Calculations on HfRh3 (Pm-3m) (r2SCAN structure) with LAK + Boltzmann transport with a constant mean free path (remark: the same calculation in r2SCAN missed its lab check) yield a low-field Hall coefficient R_0 at T = 295 K of 1.33 ×10⁻¹⁰ m³/C. With ωB97M-V//PBE0-D3(BJ), we obtain for gaseous [V(OH)4]2 (remark: a ground state's spin is unsure) a multiplicity (2S + 1) of the ground state of 3. With r²SCAN, we obtain for a fluorine dopant on an oxygen site next to a phosphorus dopant on a silicon site in low quartz (silica) (charge 0, C1 symmetry, local vibrational mode: the 2nd highest of 3, mainly a stretch of Si-F, in a phonon gap) a KE(defect F)/KE(mode) of 0.43, a kinetic energy distribution (KED) fraction for one silicon atom 1.57 Å from the defect's fluorine of 0.38, a mode kinetic energy fraction on O at 1.63 Å from the defect's P of 0.05, a mode kinetic energy fraction on O at 1.64 Å from the defect's P of 0.03 and a vibration angle of the defect's F atom with respect to the c-axis of 45 degrees. With LAK ΔSCF on r2SCAN geometries, we obtain for a Ti atom (bonded to 1 O at 1.95 Å, 1 C at 2.06 Å and 4 Al at 2.79 to 3.04 Å; in the electrode's outer plane) in a stack of amorphous HfO2 layer between (001)-oriented Ti3AlC electrodes (remark: atoms' shifts narrowly missed their lab check; one small model of the interface; the stack's own moments are left out) a Ti 2p3/2 core-electron binding energy (CEBE) from the Fermi level, with one-line calibration to experiment of 454.50 eV and a Ti 2p chemical shift from the mean binding energy in the electrode interior of 0.33 eV. Calculations on a zinc dopant on an indium site next to a hydrogen interstitial defect in cubic indium oxide (charge 0, C1 symmetry, local vibrational mode: the 3rd highest of 3, a bend or wag of H across its bond to O) with RPBE at r2SCAN's lattice yield a harmonic wavenumber of 983 1/cm. With r2SCAN-D4/SMD//B3LYP-D4, we obtain for water-induced Si–N bond scission in aqueous Si(OH)3-NHBH2 (a molecular model of SiBN) (associative route in pure H₂O, 3 explicit waters in addition to the reactants) (remark: this method missed its lab check; ωB97M-V's Si-N barriers are far below those from measured etch rates) an overall free-energy barrier ΔG‡ (25 °C, largest climb from the reactants or any earlier minimum) of 95.2 kJ/mol and a per-bond log10 TST rate (rate in s⁻¹) in water alone at T = 25 °C of -3.9. Calculations on the second transition state in the aqueous oxidation of the Ge-Si bond of Ge(OSiH3)3-SiH3 (a cluster model of SiGe under its native oxide) by HO2⁻ (3 further explicit waters, etchant at 1 mol/L, multistep oxidation; at this point: Si-O forms and Ge-O breaks) with ωB97M-V/SMD//B3LYP-D4 yield a Ge-Si Wiberg bond order (bond to the leaving group) of 0.89, an IAO charge on the central Ge atom of 1.28 e and a charge of the departing Si atom in the intrinsic atomic orbital basis of 0.50 e. With ωB97M-V//PBE0-D3(BJ), we obtain for the gas-phase reaction YI3 → YI2 + I (remark: not checked against measurements) a BDE at 298 K of 364.4 kJ/mol, a reaction Gibbs energy, Δ_rG, at T = 298 K and p = 1 bar of 324 kJ/mol, a reaction Gibbs energy, Δ_rG, at T = 500 K and p = 1 bar of 294 kJ/mol and a reaction Gibbs energy, Δ_rG, at T = 700 K and p = 1 bar of 264 kJ/mol. Calculations on a Zn atom (bonded to 4 O; to 5 O without the defect; 3.78 Å from the defect) at an O vacancy (charge +2; the missing O was bonded to 2 In and 1 Ga; nearest metals In at 2.4 Å, In at 2.5 Å, Ga at 2.9 Å, Ga at 3.0 Å and Zn at 3.1 Å) in reduced-density amorphous InGaZnO4 (ρ = 5.53 g cm⁻³) with r²SCAN (remark: such values missed their lab check; a learned potential made the glass) yield a ⁶⁷Zn quadrupolar coupling constant C_Q of -22.0 MHz and an asymmetry parameter η of the electric field gradient tensor of 0.63. With RPBE on rescaled PBEsol geometries, we obtain for the (10-12) ruthenium surface (P6_3/mmc) (miscut from (10-11), no reconstruction, short first interlayer spacing on the terrace, lowest-energy step-edge termination (PBEsol), minimum coordination number 7 at Ru) (remark: not checked against measurements) a surface formation energy of 2.83 J m⁻². With B2GP-PLYP-D3(BJ)//ωB97X-D3(BJ), we obtain for the gas-phase ion-pair formation e⁻ + C3F8 → i-C3F7⁺ + F⁻ + e⁻ (parent molecule: octafluoropropane) (remark: not checked against measurements) a thermodynamic energy threshold E_thr at 0 K of 11.58 eV. Calculations on δ′-Al3Li (Pm-3m) (r2SCAN structure) with LAK + Boltzmann transport with a constant relaxation time (remark: the same calculation in r2SCAN missed its lab check on Hall coefficients for a constant mean free path; the mean Hall coefficient's sign depends on the scattering that is assumed) yield a low-field Hall coefficient R_0 at T = 295 K of 0.246 ×10⁻¹⁰ m³/C. Calculations on RuO4 adsorbed on bare Pt(111) (1.07 nm² cell) with transition-state theory on rev-vdW-DF2//r2SCAN+rVV10 (remark: this method missed its lab check on desorption; a structure isn't fully relaxed; its electronic state is in doubt) yield an Arrhenius activation energy E_a,des for desorption of the intact molecule, T = 250 °C of 1.68 eV, a log10 of the first-order rate constant for molecular desorption in s⁻¹ at 150 °C of -3.7, a log10 of the first-order rate constant for molecular desorption in s⁻¹ at 250 °C of 0.1, a log10 of the first-order rate constant for molecular desorption in s⁻¹ at 350 °C of 2.7 and a log10 of the first-order rate constant for molecular desorption in s⁻¹ at 450 °C of 4.6. Calculations on gaseous LiI with PBE0-D3(BJ) yield a Li-I bond length (central atom to ligand) of 2.391 angstrom, an intrinsic atomic orbital charge on the central Li of 0.82 e and a Bader charge of the central Li atom of 0.91 e. With LDA, we obtain for HfO2 (polar orthorhombic Pca2₁) doped with Ca on 3.12% of the cation sublattice and charge-balanced by vacancies on 1.56% of O sites ((111) thin film, in-plane biaxial strain +3%, one Hf31CaO63 quasirandom supercell, homogeneous ferroelectric switching with the path passing through the tetragonal polymorph) (remark: the same calculation in r2SCAN+rVV10 missed its lab check; the tetragonal structure is no minimum here, so the path may pass by others; real films switch at far lower fields) an intrinsic E_c from the steepest slope of the path (forward) of 8.0 MV/cm and an E_c (intrinsic, max. path slope, backward) of 9.9 MV/cm. Calculations on Sn substituting for N at an intrinsic stacking fault (ISF) on (111) in gallium nitride (F-43m) (in the q = -1 charge state) with HSE06 on r2SCAN geometries (remark: not checked against measurements) yield a dopant segregation energy at the site closest to the fault plane, taken from the side of the polar fault with the lower dopant energy, negative values meaning segregation is favored of 0.255 eV and a dopant segregation energy at the most favorable site near the fault, taken from the side of the polar fault with the lower dopant energy, negative values meaning segregation is favored of 0.102 eV. Calculations on CH3NCH2 on Si-terminated tetragonal MoSi2(112) with optB88-vdW//rev-vdW-DF2 (remark: the same calculation in rev-vdW-DF2 missed its lab check) yield a chemisorption or physisorption energy (negative if bound) of -1.66 eV and a ΔE_f (vs. CH4(g), NH3(g), H2(g)) of 1.39 eV. Calculations on a top Li atom (originally bonded to 5 F) carrying 1 CH3CN on LiF surface with (100) orientation (1.18 nm² supercell) with r2SCAN+rVV10 yield a q_Bader(Li) of 0.92 e, a net Bader charge of all ligands of -0.01 e, a Δz of the Li atom (positive outward) of 0.15 angstrom, a minimum Li-surface bond length of 1.98 angstrom and a number of bonds anchoring the lithium atom to the surface that remain of 5. With r²SCAN, we obtain for a carbon interstitial defect next to a hydrogen interstitial defect in silicon (overall spin moment 1 μB when the defect charge is 0, 0 μB when it is -1) (remark: one charge would lose its carrier to a band; such values missed their lab check) a photoluminescence linewidth at 0 K for recombination of a valence-band hole with the defect in charge state -1 of 0.13 eV. Calculations on the gas-phase reaction SeH(NH2) → Se + NH3 with PBE0-D3(BJ) (remark: not checked against measurements) yield a ΔH_298K for the reaction of 109.1 kJ/mol and a molar reaction entropy Δ_rS_m at 298 K and 1 bar of 110 J/(mol K). With r2SCAN+rVV10, we obtain for the band of the antisymmetric C-H stretch of CH3 bonded to N (the higher in wavenumber of 2 such; one mode per cell) at the reacting site after the step N-H* + Hf(NEtMe)4 → N-Hf(NEtMe)3* + HNEtMe on β-Si3N4(0001) with 6.0 NH2/nm² and 6.0 NH/nm² (1.5 nm² surface cell) (remark: the product may have lower forms) a d_avg of the bonds involved in the stretching mode of 1.096 angstrom and a Cartesian IFC between the bonded atoms in the bond direction of 28.9 eV/Å². With transition-state theory on r2SCAN+rVV10, we obtain for the reaction [C4H12NSi]* + Mo(CO)6 → [C4H12NSi]Mo(CO)5* + CO at a full inhibitor layer of bis(dimethylamino)dimethylsilane (bound by SiMe2(NMe2)2 + H* → SiC4H12N* + C2H7N; 1.8 per nm²) on amorphous Al2O3 film surface with an areal OH density of 7.2/nm² (1.11 nm² surface unit cell, gas-phase pressure of 10 Pa) (remark: not checked against measurements; an unconfirmed saddle; one patch of a glass that a learned potential made; the slab has a lower form; with estimated vibrations) a log10 of the net turnover frequency in s⁻¹ at 150 °C, neglecting competing reactions of -17.8, a log10 of the net turnover frequency in s⁻¹ at 250 °C, neglecting competing reactions of -14.6 and a log10 of the net turnover frequency in s⁻¹ at 350 °C, neglecting competing reactions of -12.4. With optB88-vdW//rev-vdW-DF2, we obtain for *AlHF2 → *AlHF + *F over Ir(111) (remark: this method puts whole depositions too far uphill; a bond is so stretched that an adsorbate may be little more than its pieces) an energy change of the surface reaction, each species adsorbed on its own of 1.17 eV. Calculations on an oxygen–scandium divacancy in cubic scandium oxide (most favourable atomic arrangement for each defect charge) with DD-r2SCAN (remark: not checked against measurements) yield a minimum principal component of the elastic dipole tensor, charge state -1, Fermi level at the valence band maximum (positive for expansion) of -0.6 eV, a median eigenvalue of P_ij for q = -1 and E_F = E_v (positive = lattice expansion) of 9.1 eV and a largest eigenvalue of the defect force-dipole tensor at charge -1, with the Fermi level at the valence band edge (positive when the defect expands the lattice) of 10.3 eV.